r2SCAN on HSE06 geometries predicts that a complex of a Zr-on-Al substitution and a B-on-Al substitution (ZrAl–BAl) in aluminum nitride (charge 0, spin 1/2, about C1 symmetry, nucleus: N with 3 Al at 1.86 to 1.87 Å and 1 Zr at 2.11 Å, 2.11 Å from the atom with the most spin) has a ¹⁴N quadrupole coupling constant e²qQ/h of -0.64 MHz and a net spin within the atom's Voronoi cell of 0.041 electrons.
r2SCAN on HSE06 geometries predicts that a complex of a N-on-O substitution and a N-on-O substitution (NO–NO) in HZO (Pc, no. 7) (polar orthorhombic phase, Hf and Zr in alternate (001) planes, charge +1, spin 1/2, on the O site with 1 Hf and 2 Zr at a mean 2.11 Å and the O site with 1 Hf and 2 Zr at a mean 2.11 Å, about C1 symmetry, nucleus: N with 1 N at 1.36 Å, 2 Zr at 2.19 to 2.20 Å and 2 Hf at 2.34 to 2.90 Å, part of the defect, 1.36 Å from the atom with the most spin) has a ¹⁴N quadrupole coupling constant e²qQ/h of -3.38 MHz and a net spin within the atom's Voronoi cell of 0.288 electrons.
DD-PBE0 on HSE06 geometries gives Ir at an interstitial site (Ir(i)) in gallium nitride (charge +2, spin 1/2, about Cs symmetry, nucleus: N with 1 Ir at 1.74 Å and 2 Ga at 1.90 to 2.12 Å, 1.74 Å from the atom with the most spin) (remark: this charge is never the stable one; the sign means little, as η is near 1) a ¹⁴N quadrupole coupling constant e²qQ/h of -2.63 MHz.